Computed values

According to AM05, a Pd-for-Cu substitution (Pd_Cu) (site 2 of 2) in CuSr (No. 194) (substituted fraction x = 1/16) has a D(E) averaged from about 0.4 eV below to about 0.4 eV above E_F of 0.584 states/eV per atom. According to OFR2, Pd3Te8 (R-3) has a D(E) averaged from about 0.4 eV below to about 0.4 eV above E_F of 0.535 states/eV per atom. According to HSEsol, the (110) surface plane of Ir₄Mg (No. 87) (film thickness 8.6 Å) has a D(E) averaged from about 0.2 eV below to about 0.2 eV above E_F of 0.513 states/eV per atom. According to DFT (LDA), a sheet of Ga₂SeS (No. 160) (number of layers: 3) (remark: doubtful) has an electron affinity (EA) of 3.95 eV. At the DFT-r2SCAN level, a neutral missing Pt atom (v_Pt) (site 4 of 4) in AuPt₉Nb₂ (No. 123) (24-site supercell) shows an average outward relaxation of the first-neighbor shell around the defect of -0.043 Å and a largest host-atom relaxation distance of 0.151 Å. According to DFT-r2SCAN, the (100) surface of YZn2Ga2 (I4/mmm) (6.1 Å film) has an average distance from each atom to its closest neighbor of 2.667 Å, a film thickness (nucleus to nucleus) of 4.587 Å and a shortest interatomic distance of 2.453 Å. According to OFR2, Sc8P3S4O (R-3m) has a D(E) averaged from about 0.4 eV below to about 0.4 eV above E_F of 0.409 states/eV per atom. At the vdW-DF-cx+SOC level, UFe2Si2 (I4/mmm) shows a D(E) averaged from about 0.2 eV below to about 0.2 eV above E_F of 1.067 states/eV per atom, a maximum spin magnetic moment on a single atom of 0.096 Bohr magnetons and a largest single-atom μ_orb (magnitude) of 0.073 Bohr magnetons.